First-principles data

Calculations on a Ga atom (bonded to 4 O and 1 H; to 4 O without the defect; 1.80 Å from the defect) at an O vacancy holding one H (charge +1; as H on metal; the missing O was bonded to 1 In and 2 Zn; nearest metals Zn at 1.8 Å, In at 2.2 Å, Zn at 2.3 Å, In at 2.8 Å and Ga at 3.1 Å) in InGaZnO₄ (amorphous, quench rate = 270 K/ps) with r2SCAN meta-GGA (remark: such values missed their lab check; a learned potential made the glass; includes a lasting rearrangement of the glass) yield a NQCC C_Q for Ga-71 of -21.5 MHz and an asymmetry parameter of the nuclear quadrupole interaction of 0.65.